Simulation summary

According to r2SCAN+rVV10, MgHgZn2Se4 (I-42m, no. 121) has an enthalpy of formation of -0.8 eV/atom.
At the r²SCAN level, Pr6ZnN4 (Cmcm, no. 63) shows an enthalpy of formation of -1.1 eV/atom.
According to r2SCAN+rVV10, stannite Cu2ZnGeS4 (I-42m, no. 121) has an enthalpy of formation of -0.6 eV/atom.
According to r²SCAN, La2Pd3Al2 (Cmcm, no. 63) has an enthalpy of formation of -0.9 eV/atom.
At the r²SCAN level, BeCdGe2As4 (I-4, no. 82) shows an enthalpy of formation of -0.2 eV/atom.
At the r²SCAN level, TmAgMo2O8 (P2/c, no. 13) shows an enthalpy of formation of -2.3 eV/atom.
At the r²SCAN level, Ti4V7WO28 (R3, no. 146) shows an enthalpy of formation of -2.7 eV/atom.
According to r²SCAN, Zr3GeO8 (I-42m, no. 121) (non-spin-polarized) has an enthalpy of formation of -3.3 eV/atom.
At the r²SCAN level, CrZr31N32 (Pm-3m) (no spin) shows an enthalpy of formation of -1.9 eV/atom.
According to r²SCAN, Cu2HgSnSe2S2 (C2) has an enthalpy of formation of -0.4 eV/atom.
At the r²SCAN level, Zr6FeTe2 (P-62m) shows an enthalpy of formation of -0.5 eV/atom.
According to r²SCAN, Bi5Ga2O12 (C2/m, no. 12) has an enthalpy of formation of -1.4 eV/atom.